{"formula": "Cu3Co", "sg": "Cmcm", "case": "Au substitutional on Cu (next to 2 Co and 10 Cu), Au doping level: 16.7%", "xc": "DFT-PBEsol", "lattice constant a [Å]": 7.477, "lattice constant b [Å]": 7.256, "lattice constant c [Å]": 3.515, "mean distance from the doped site to its 12 nearest neighbours [Å]": 2.613, "change in volume per atom [%]": 7.151}
{"formula": "ordered Hg0.25Cd0.5Zn0.25O(11-20)", "sg": "P3m1", "case": "5.2 Å thick", "xc": "DFT-PBEsol", "electron affinity [eV]": 4.7}
{"formula": "α-cristobalite SiO2(001)", "case": "7.0 Å thick", "xc": "PBE+D3(BJ)", "ionization potential [eV]": 8.1, "expt.": "SiO2 (amorphous): ionisation energy 9.4 eV"}
{"formula": "Zn3Mg4O7", "sg": "C2/m", "xc": "r2SCAN+D3(BJ)-ATM", "calculated band gap [eV]": 3.0}
{"formula": "CsCl-type AlNi", "xc": "SevenNet-0 (machine-learned potential)", "energy of formation [eV per atom]": -0.7, "expt.": "formation enthalpy -118.5 kJ/mol (298 K)"}
{"formula": "Zn2CdSe3", "sg": "P6_3mc", "xc": "HSE06@PBE", "calculated band gap [eV]": 1.8}
{"formula": "rhombohedral Sb2Te3", "sg": "R-3m", "case": "isolated sheet, number of layers: 1", "xc": "DFT (LDA)", "ionization potential [eV]": 5.1}
{"formula": "ZrHf2Se3S3", "case": "isolated sheet", "xc": "DFT-PBEsol", "mean in-plane Young's modulus of the sheet [N/m]": 72.34}
{"formula": "Fe(111)", "sg": "Fm-3m", "case": "9.8 Å thick", "xc": "DFT-PBE", "remark": "doubtful", "density of states within about 0.2 eV of the Fermi level [states/eV per atom]": 1.792}
{"formula": "Hf3Ge3N4O6", "sg": "Amm2", "xc": "DFT-PBEsol", "density [g/cm³]": 7.517, "mean distance to the nearest neighbour [Å]": 1.953, "lattice constant a [Å]": 10.26, "lattice constant b [Å]": 3.817, "lattice constant c [Å]": 10.22, "mean distance from Hf to its 6 nearest neighbours [Å]": 2.116}
{"formula": "InCu3O2", "sg": "R-3m", "case": "Zn substituting for In, 1 in 4", "xc": "SevenNet-0 (machine-learned potential)", "substitution energy [eV]": 0.1}
{"formula": "Ru2LuSi2", "sg": "I4/mmm", "case": "In substitutional on Si, 1 out of 10", "xc": "r2SCAN+rVV10", "density of states within about 0.4 eV of the Fermi level [states/eV per atom]": 0.449}